Computed values

low-density a-InGaZnO₄ model with ρ = 5.53 g·cm⁻³, In atom (bonded to 6 O; to 5 O without the defect; 2.56 Å from the defect) at interstitial H (charge -1; as a hydroxyl; nearest metals Ga at 2.4 Å, In at 2.6 Å, In at 2.7 Å, Ga at 2.7 Å and Ga at 2.9 Å)
functional: r²SCAN
remark: such values missed their lab check, which had only other elements; a learned potential made the glass; metals trap two of the electrons, and in HSE06 such forms are almost never as stable as charge +1
¹¹⁵In NQCC (C_Q): 172 MHz
quadrupole asymmetry parameter η: 0.78